We ran hybrid DFT (HSE06) on Mg on Hf's site next to Y on Hf's site in HfZrO4 in Pc (polar orthorhombic phase, Hf and Zr in alternate (001) planes, charge 0, spin 1/2, about C1 symmetry, nucleus: Zr with 7 O at 2.06 to 2.27 Å, 2.1 Å from the atom with the most spin) (remark: a lower, rearranged state exists; the isotropic part lacks core polarization) and found that its ⁹¹Zr anisotropic hyperfine coupling constant b (A∥ = a + 2b) is -0.63 MHz.
When the reaction CHCCHCHCCH* → CHCCHCHCC* + H* on Rh(100) is calculated with r²SCAN+rVV10//rev-vdW-DF2 (remark: the same calculation in rev-vdW-DF2 missed its lab check), the activation barrier relative to the adsorbed reactant is 0.73 eV and the ETS relative to the gas-phase reactant is -6.64 eV.
We ran optB86b-vdW on r²SCAN geometries on diffusion of nitrogen-site platinum via nitrogen vacancies in TiTaN2 in I41/amd, no. 141 (an ordered alloy) (remark: not checked against measurements) and found that its Eb(solute–vacancy), with Eb > 0 for attraction is 0.56 eV.
We ran r²SCAN+rVV10 on the reaction N-InMe(NH2)* + NH3 → N-In(NH2)2* + CH4 (co-reactant's ligand exchange; following N-H* + InMe3 → N-InMe2* + CH4 and then N-InMe2* + NH3 → N-InMe(NH2)* + CH4; the grafted In is bonded to one N and two NH2 of the surface) on β-Si3N4(0001) with 6.0 NH2 and 6.0 NH per nm² (1.50 nm² cell) (remark: not checked against measurements) and found that its reactant Ead (negative for exothermic adsorption) is -0.41 eV, its E(separated products) − E(separated reactants) is -0.48 eV, its reaction energy ΔEr before product desorption, referenced to the separated reactants is -0.65 eV and its desorption energy of the gaseous byproduct is 0.17 eV.
When Lu substituting for Al at the 180° domain wall on (10-10) in wurtzite AlN (the zigzag inversion boundary IDB*, charge 0, one defect per 185 Å² of wall) is calculated with LDA on r²SCAN+rVV10 geometries (remark: not checked against measurements), the trapping energy of the defect at the domain wall, positive if attractive is 0.060 eV and the abs(ΔE) between the two domains is 0.000 eV.
When interstitial H near the interface of Si3N4 on the polar faces of GaN (3.7 Å into the GaN from interface 1, the Ga face, (0001), of GaN against Si3N4, bonded to 1 N at charge +1, bonded to 2 Ga at charge -1) is calculated with hybrid DFT (HSE06) (remark: one site in one model; its depth differs with its charge), the net spin magnetic moment in charge state -1 is 0.00 Bohr magnetons, the shortest bond length of the H atom, to Ga, charge state -1 is 1.704 angstrom and the net atomic charge on the H atom from IAO population analysis, charge state -1 is -0.23 e.
We ran r²SCAN+rVV10 on a surface O atom (bonded to Si, and to Si of the adsorbate; 0.3 Å below the adsorbate-free surface's top heavy atom) beside the adsorbed product of the step O-SiH2Me* + O3 → O-SiHMe(OOOH)* (earlier: SiH3Me binds at O-H and loses H as H2) on α-cristobalite SiO2(101) with 4.9 single silanols per nm² (coverage 0.61 per nm²) (remark: the product may have lower forms) and found that its d(O–Si) is 1.61 angstrom and its surface–adsorbate O–Si bond length is 1.64 angstrom.
We ran harmonic transition-state theory on rev-vdW-DF2 on the reaction AlH(dmap)* → Al(dmap)* + H* on Al/Cu-terminated θ-CuAl2(101) (dmap: 1-dimethylamino-2-propoxide) (remark: this method missed its lab check on barriers) and found that its decadic logarithm of the forward rate coefficient in s⁻¹ at 200 °C is 9.0, its decadic logarithm of the forward rate coefficient in s⁻¹ at 300 °C is 9.6, its decadic logarithm of the forward rate coefficient in s⁻¹ at 400 °C is 10.1 and its log10(k_rev/s⁻¹) at 300 °C, per site at unit coverages is 8.7.
We ran optB88-vdW//rev-vdW-DF2 on the reaction Ti(CH3)Cl3* → TiCl3* + CH3* on Al-terminated γ-TiAl(110) precovered with 6.6 C2H5 per nm² (1.37 nm² cell) (remark: the same calculation in rev-vdW-DF2 missed its lab check on clean surfaces' barriers; the surface itself rearranges; an adsorbed state may be short-lived; the barrier may be far too high, as the path may not begin at the reactant's lowest pose; the layer rearranges into a higher form than its reference, and a lower one may exist; may include a further rebuilding of the surface) and found that its activation barrier relative to the adsorbed reactant is 3.23 eV.
When an ordered monolayer of the sulfonic acid C4H10O3S (R-SO3H → RSO3* + H*, R = butyl, H* on a surface anion) on bare tetragonal SrTiO3(001), TiO2-ended (2.2 molecules per nm², 2 per cell) is calculated with BEEF-vdW on rev-vdW-DF2 geometries (remark: not checked against measurements), the SAM formation energy per molecule vs the unfunctionalized surface and gas-phase precursor (negative if exothermic) is -2.57 eV.
We ran r²SCAN + harmonic transition-state theory on Br migration by the interstitial mechanism in TiSi2 in Cmcm (at rest Br takes a site of Si and pushes that atom out, in the fastest direction, along [001], under 1 bar each of HBr and H2, as if the solution stayed dilute and no compound formed) (remark: not checked against measurements; the lowest interstitial has a host atom off its site, which may take a high barrier to reach; the small cell strains the saddle, raising its energy; one hop wasn't confirmed by a DFT saddle, so a barrier may be higher; a lower path may have been missed; reaching this path from the most stable site may cost more) and found that its log10 P (permeability in atoms/m/s, T = 100 °C) is -111.1, its log10 P (permeability in atoms/m/s, T = 400 °C) is -54.0 and its log10 P (permeability in atoms/m/s, T = 800 °C) is -27.4.
We ran RPBE//rev-vdW-DF2 on SiHF3(a) → SiF3(a) + H(a) on the Ir(100) facet (remark: it probably has a faster way to split; no saddle was found on the path; a reactant or product has no intact minimum) and found that its peak energy of the proposed reaction pathway with respect to the gaseous reactant is 0.10 eV.